cubic perovskite magnesium metatitanate by RPBE (remark: doubtful) => directionally averaged hole effective mass (harmonic mean) 1.471 m0
rhombohedral MgZnGaAl3O8 (R3m), (0001)-plane biaxial strain: -1.6% by PBEsol (remark: doubtful) => directionally averaged hole effective mass (harmonic mean) 1.145 m0
orthorhombic In5PS4Cl2 (Amm2) by r2SCAN => directionally averaged hole effective mass (harmonic mean) 0.471 m0
monoclinic Sc3InN4 (C2/m) by revTPSS => directionally averaged hole effective mass (harmonic mean) 0.421 m0
rhombohedral Ga5B2N7 (R3m) by PBEsol => directionally averaged hole effective mass (harmonic mean) 0.487 m0
tetragonal Li2TaNbO6 (P4/mmm) by PBE => directionally averaged hole effective mass (harmonic mean) 1.697 m0
Al2B3N3P2 (Cm), at 5 GPa by r2SCAN => directionally averaged hole effective mass (harmonic mean) 0.433 m0
Cs2PbSnI6 (P4/mmm) by PBE => directionally averaged hole effective mass (harmonic mean) 0.096 m0
Ga6Al2TeSe7 (P3m1), -1% biaxial strain in the (10-10) plane by LDA => directionally averaged hole effective mass (harmonic mean) 0.261 m0
rhombohedral RbBiO2 (R-3m) by PBEsol => directionally averaged hole effective mass (harmonic mean) 1.881 m0
NaAuC2N2 (R-3), at 10 GPa by r²SCAN+rVV10 (remark: doubtful: the gap is so narrow that the bands may be inverted) => directionally averaged hole effective mass (harmonic mean) 0.061 m0
monoclinic Si2GeO6 (C2) by revPBE+D3(BJ) (remark: doubtful) => directionally averaged hole effective mass (harmonic mean) 3.312 m0